First-principles data

- Ba4Bi3O10 (space group I4/mmm): DFT-r2SCAN plasma frequency 3.00 eV, rms Fermi velocity 6.26 ×10⁵ m/s, resistivity times mean free path 37.6 ×10⁻¹⁶ Ω m², lowest plasma frequency 0.11 eV, highest plasma frequency 3.67 eV, resistivity times mean free path along best axis 25.1 ×10⁻¹⁶ Ω m²
- hexagonal Ni<sub>12</sub>Mg<sub>2</sub>Si<sub>7</sub> (space group P-6): DFT-r2SCAN mean interband ε2 from 800 to 2500 nm 47
- monoclinic ScBiAg<sub>2</sub>S<sub>4</sub> (space group P2/m): DFT-r2SCAN distance to the next valence band 0.56 eV
- ZrPdCuAl (space group P63mc): DFT-r2SCAN states at the Fermi level per eV per atom of its element (Zr 4d) 1.29, states at the Fermi level per eV per atom of its element (Pd 4d) 0.32, states at the Fermi level per eV per atom of its element (Cu 3d) 0.18, states at the Fermi level per eV per atom of its element (Al 3p) 0.53
- tetragonal Sn<sub>3</sub>Pt<sub>4</sub>NiBa<sub>2</sub> (space group P-4m2): DFT-r2SCAN electrons per atom (filled shells, Sn 5s) 1.6, band centre from the Fermi level (filled shells, Sn 5s) -7.64 eV, electrons per atom (filled shells, Sn 5p) 2.9, band centre from the Fermi level (filled shells, Sn 5p) -3.22 eV
- orthorhombic Pb<sub>3</sub>Pt<sub>2</sub>RhLaCa<sub>2</sub> (space group Amm2): DFT-r2SCAN states at the Fermi level per eV per atom of its element (Ca 3d) 0.45, states at the Fermi level per eV per atom of its element (La 5d) 0.74, states at the Fermi level per eV per atom of its element (La 4f) 0.11, states at the Fermi level per eV per atom of its element (Rh 4d) 0.59, states at the Fermi level per eV per atom of its element (Pt 5d) 0.20, states at the Fermi level per eV per atom of its element (Pb 6s) 0.024
- orthorhombic Au<sub>3</sub>Sr (space group Pmmm): DFT-r2SCAN energy of formation -0.58 eV/atom
- orthorhombic InAuPtPd (space group Pmmm): DFT-r2SCAN resistivity times mean free path along worst axis 35.5 ×10⁻¹⁶ Ω m²